Computed values

Compound	Case	Method	Remark	Result
polar orthorhombic (Pca21) HfO2 with Sr on 3.12% of the cation sites and compensating vacancies on 1.56% of the O sites	(001) film with ε_xx = ε_yy = -3% in the film plane, one Hf31SrO63 SQS supercell, homogeneous reversal via space group Pbcm, O atoms traversing the cation planes	DFT (PBEsol)	not checked against measurements	ΔE_sw (switching barrier) 122.4 meV per formula unit; energy of the polarization-reversed state with respect to the starting state, for a fixed dopant arrangement -0.2 meV per formula unit; spontaneous polarisation along c, taken as half the switched charge 64.1 μC/cm2
polar orthorhombic (Pca21) HfO2 with Co on 3.12% of the cation sites and compensating vacancies on 1.56% of the O sites	stress-free, one quasi-random Hf31CoO63 cell, uniform polarization reversal with oxygen crossing the cation planes, through Pbcm	DFT-LDA	not checked against measurements	ΔE_sw (switching barrier) 155.0 meV per formula unit; energy of the polarization-reversed state with respect to the starting state, for a fixed dopant arrangement 0.0 meV per formula unit; spontaneous polarisation along c, taken as half the switched charge 66.4 μC/cm2
polar orthorhombic (Pca21) Hf0.5Zr0.5O2 with Sc on 6.25% of the cation sites and compensating vacancies on 1.56% of the O sites	(111) film with ε_xx = ε_yy = +2% in the film plane, one Hf15Zr15Sc2O63 SQS supercell, homogeneous reversal via space group Pbcm, O atoms traversing the cation planes	DFT-LDA	not checked against measurements	ΔE_sw (switching barrier) 161.2 meV per formula unit; energy of the polarization-reversed state with respect to the starting state, for a fixed dopant arrangement -4.1 meV per formula unit; spontaneous polarisation along c, taken as half the switched charge 69.3 μC/cm2
Ti-alloyed polar Pca2₁ HfO2 with Ti on 6.25% of cation sites	film orientation (111), biaxial strain -3%, one Hf30Ti2O64 SQS, switching path: uniform, polar ↔ spacer layer swap	DFT-LDA	not checked against measurements	ΔE_sw (switching barrier) 47.1 meV per formula unit; energy of the polarization-reversed state with respect to the starting state, for a fixed dopant arrangement 0.0 meV per formula unit; spontaneous polarisation along c, taken as half the switched charge 64.2 μC/cm2
wurtzite AlN with Lu on 16.7% of the cation sites	(0001) film at -3% biaxial strain, one quasi-random Al40Lu8N48 cell, uniform polarization reversal through the layered hexagonal structure	r²SCAN+rVV10	not checked against measurements	ΔE_sw (switching barrier) 618.0 meV per formula unit; energy of the polarization-reversed state with respect to the starting state, for a fixed dopant arrangement 4.6 meV per formula unit; spontaneous polarisation along c, taken as half the switched charge 137.9 μC/cm2
wurtzite AlN with B on 2.08% of the cation sites	stress-free, one quasi-random Al47BN48 cell, lowest unconstrained path found for polarization reversal in 48 formula units	DFT-LDA	not checked against measurements	ΔE_sw (switching barrier) 90.9 meV per formula unit
wurtzite AlN alloyed with Sc at 27.1% of the cation sites	(0001) film, +1% biaxial strain, Al35Sc13N48 SQS cell, homogeneous polarization switching via the h-BN-like structure	DFT (PBEsol)	not checked against measurements	ΔE_sw (switching barrier) 166.7 meV per formula unit; energy of the polarization-reversed state with respect to the starting state, for a fixed dopant arrangement 2.6 meV per formula unit
wurtzite ZnO with Mg on 50% of the cation sites	(0001) film at -2% biaxial strain, one quasi-random Zn24Mg24O48 cell, lowest unconstrained path found for polarization reversal in 48 formula units	HSE06 on r²SCAN+rVV10 geometries	not checked against measurements	ΔE_sw (switching barrier) 55.5 meV per formula unit
wurtzite-structure GaN containing 6.25 at.% zinc and 2.08 at.% molybdenum relative to total cations	zero stress, single Ga44Zn3MoN48 SQS, lowest-energy unconstrained switching path found, 48 f.u. reversed	DFT (PBEsol)	not checked against measurements	ΔE_sw (switching barrier) 103.4 meV per formula unit
Ce-alloyed polar Pca2₁ Hf0.25Zr0.75O2 with Ce on 6.25% of cation sites	fully relaxed, one Zr23Hf7Ce2O64 SQS, uniform shift-across (SA) switching path through Pbcm, O passing through the cation planes	r²SCAN+rVV10	not checked against measurements	ΔE_sw (switching barrier) 136.6 meV per formula unit; energy of the polarization-reversed state with respect to the starting state, for a fixed dopant arrangement -0.4 meV per formula unit; spontaneous polarisation along c, taken as half the switched charge 68.2 μC/cm2
wurtzite GaN with Zn on 4.17% of the cation sites and Zr on 4.17% of the cation sites	stress-free, one quasi-random Ga44Zn2Zr2N48 cell, lowest unconstrained path found for polarization reversal in 48 formula units	DFT (PBEsol)	not checked against measurements	ΔE_sw (switching barrier) 109.1 meV per formula unit
wurtzite GaN with Sc on 50% of the cation sites	(0001) film at -1% biaxial strain, one quasi-random Ga24Sc24N48 cell, uniform polarization reversal through the layered hexagonal structure	r2SCAN meta-GGA	not checked against measurements	ΔE_sw (switching barrier) 244.0 meV per formula unit; energy of the polarization-reversed state with respect to the starting state, for a fixed dopant arrangement 1.3 meV per formula unit
polar orthorhombic Hf0.5Zr0.5O2 (S.G. 29, Pca21), 3.12% O site vacancies, uncompensated	stress-free, single Hf16Zr16O62 special quasirandom structure, collective polarization reversal through the nonpolar tetragonal intermediate	DFT (PBEsol)	not checked against measurements	ΔE_sw (switching barrier) 62.7 meV per formula unit; energy of the polarization-reversed state with respect to the starting state, for a fixed dopant arrangement 0.8 meV per formula unit; spontaneous polarisation along c, taken as half the switched charge 56.5 μC/cm2
wurtzite AlN alloyed with Y at 16.7% of the cation sites	(0001) film, -1% biaxial strain, Al40Y8N48 SQS cell, homogeneous polarization switching via the h-BN-like structure	DFT (PBEsol)	not checked against measurements	ΔE_sw (switching barrier) 422.8 meV per formula unit; energy of the polarization-reversed state with respect to the starting state, for a fixed dopant arrangement 5.5 meV per formula unit
ZnO in the wurtzite structure	(0001) thin film, +3% epitaxial strain, lowest unconstrained path found for ferroelectric switching of 48 f.u.	r2SCAN meta-GGA	not checked against measurements	ΔE_sw (switching barrier) 48.4 meV per formula unit
polar orthorhombic (Pca21) Hf0.5Zr0.5O2 with Si on 6.25% of the cation sites and uncompensated vacancies on 3.12% of the O sites	stress-free, one quasi-random Hf15Zr15Si2O62 cell, uniform polarization reversal through the tetragonal structure	DFT (PBEsol)	not checked against measurements; the polar phase is strongly distorted	ΔE_sw (switching barrier) 53.2 meV per formula unit; energy of the polarization-reversed state with respect to the starting state, for a fixed dopant arrangement 53.1 meV per formula unit; spontaneous polarisation along c, taken as half the switched charge 40.6 μC/cm2
polar Pca2₁ phase of ZrO2 with 12.5 cat.% Y and F on 6.25% of anion sites	σ = 0, one Zr28Y4O60F4 SQS supercell, coherent polarization reversal with polar/spacer layer exchange	DFT (PBEsol)	not checked against measurements	ΔE_sw (switching barrier) 78.1 meV per formula unit; energy of the polarization-reversed state with respect to the starting state, for a fixed dopant arrangement 65.7 meV per formula unit; spontaneous polarisation along c, taken as half the switched charge 49.0 μC/cm2
wurtzite-structure AlN containing 25 at.% zinc and 25 at.% zirconium relative to total cations	zero stress, single Al24Zn12Zr12N48 SQS, lowest-energy unconstrained switching path found, 48 f.u. reversed	DFT (PBEsol)	not checked against measurements	ΔE_sw (switching barrier) 56.0 meV per formula unit
polar orthorhombic (Pca21) Hf0.5Zr0.5O2 with La on 6.25% of the cation sites and compensating vacancies on 1.56% of the O sites	(111) film at +2% biaxial strain, one quasi-random Hf15Zr15La2O63 cell, uniform polarization reversal through the tetragonal structure	DFT-LDA	not checked against measurements; the tetragonal structure is distorted	ΔE_sw (switching barrier) 40.8 meV per formula unit; energy of the polarization-reversed state with respect to the starting state, for a fixed dopant arrangement 29.7 meV per formula unit; spontaneous polarisation along c, taken as half the switched charge 44.7 μC/cm2
polar orthorhombic (Pca21) HfO2 with La on 3.12% of the cation sites, Sc on 3.12% of the cation sites and compensating vacancies on 1.56% of the O sites	stress-free, one quasi-random Hf30LaScO63 cell, uniform polarization reversal with the polar and spacer layers swapping roles	r2SCAN meta-GGA	not checked against measurements; another path to the same state is lower	ΔE_sw (switching barrier) 66.4 meV per formula unit
orthorhombic Pca2_1 HfO2:Ce with Ce on 6.25% of cation sites and the dopants put into adjacent cation planes in turn, the planes normal to the polar phase's c axis	stress-free Hf30Ce2O64 supercell, uniform polarization switching through the Pbcm phase, oxygen passing through the cation planes	HSE06 on r²SCAN+rVV10 geometries	not checked against measurements	ΔE_sw (switching barrier) 193.5 meV per formula unit
polar orthorhombic (Pca21) HfO2 with La on 6.25% of the cation sites, Al on 6.25% of the cation sites and compensating vacancies on 3.12% of the O sites	stress-free, one quasi-random Hf28La2Al2O62 cell, uniform polarization reversal with the polar and spacer layers swapping roles	HSE06 on r²SCAN+rVV10 geometries	not checked against measurements; the polar phase is strongly distorted; includes an atom's hop to another site	ΔE_sw (switching barrier) 25.8 meV per formula unit
wurtzite-structure AlN containing 4.17 at.% magnesium and 2.08 at.% tantalum relative to total cations	zero stress, single Al45Mg2TaN48 SQS, lowest-energy unconstrained switching path found, 48 f.u. reversed	DFT (PBEsol)	not checked against measurements	ΔE_sw (switching barrier) 85.8 meV per formula unit
polar orthorhombic (Pca21) ZrO2 with Sc on 6.25% of the cation sites, compensating vacancies on 1.56% of the O sites and uncompensated vacancies on 1.56% of the O sites	stress-free, one quasi-random Zr30Sc2O62 cell, uniform polarization reversal through the tetragonal structure	r2SCAN meta-GGA	not checked against measurements	ΔE_sw (switching barrier) 36.4 meV per formula unit; energy of the polarization-reversed state with respect to the starting state, for a fixed dopant arrangement 12.0 meV per formula unit; spontaneous polarisation along c, taken as half the switched charge 47.8 μC/cm2
wurtzite-structure GaN containing 8.33 at.% magnesium and 8.33 at.% zirconium relative to total cations	zero stress, one Ga40Mg4Zr4N48 SQS supercell, coherent switching path through the planar layered-hexagonal structure	r2SCAN meta-GGA	not checked against measurements	ΔE_sw (switching barrier) 346.5 meV per formula unit; energy of the polarization-reversed state with respect to the starting state, for a fixed dopant arrangement 3.0 meV per formula unit; spontaneous polarisation along c, taken as half the switched charge 125.5 μC/cm2
wurtzite AlN alloyed with Sc at 50% of the cation sites	(0001) film, -2% biaxial strain, Al24Sc24N48 SQS cell, homogeneous polarization switching via the h-BN-like structure	r²SCAN+rVV10	not checked against measurements	ΔE_sw (switching barrier) 181.4 meV per formula unit; energy of the polarization-reversed state with respect to the starting state, for a fixed dopant arrangement 2.5 meV per formula unit
polar orthorhombic (Pca21) ZrO2 with Mg on 3.12% of the cation sites and compensating vacancies on 1.56% of the O sites	(001) layer, -2% biaxial strain, one quasi-random Zr31MgO63 structure, lowest polarization-inversion path found with no constraint on the path, 32 formula units	DFT-LDA	not checked against measurements; the path passes a structure below both polar states	ΔE_sw (switching barrier) 28.2 meV per formula unit
wurtzite AlN with Ti on 4.17% of the cation sites and C on 4.17% of the anion sites	zero stress, single Al46Ti2C2N46 SQS, lowest-energy unconstrained switching path found, 48 f.u. reversed	DFT-LDA	not checked against measurements	ΔE_sw (switching barrier) 91.5 meV per formula unit
wurtzite ZnO alloyed with Sr at 4.17% of the cation sites	zero stress, single Zn46Sr2O48 SQS, lowest-energy unconstrained switching path found, 48 f.u. reversed	HSE06 on r²SCAN+rVV10 geometries	not checked against measurements	ΔE_sw (switching barrier) 48.3 meV per formula unit
wurtzite GaN alloyed with B at 16.7% of the cation sites	zero stress, single Ga40B8N48 SQS, lowest-energy unconstrained switching path found, 48 f.u. reversed	DFT (PBEsol)	not checked against measurements	ΔE_sw (switching barrier) 107.8 meV per formula unit
polar orthorhombic (Pca21) Hf0.5Zr0.5O2 with Lu on 12.5% of the cation sites and Ta on 12.5% of the cation sites	stress-free, one quasi-random Hf12Zr12Lu4Ta4O64 cell, uniform polarization reversal with the polar and spacer layers swapping roles	r²SCAN+rVV10	not checked against measurements; another path to the same state is lower	ΔE_sw (switching barrier) 76.2 meV per formula unit
wurtzite GaN with B on 25% of the cation sites	stress-free, one quasi-random Ga36B12N48 cell, uniform polarization reversal through the layered hexagonal structure	r²SCAN+rVV10	not checked against measurements	ΔE_sw (switching barrier) 351.1 meV per formula unit; energy of the polarization-reversed state with respect to the starting state, for a fixed dopant arrangement -0.7 meV per formula unit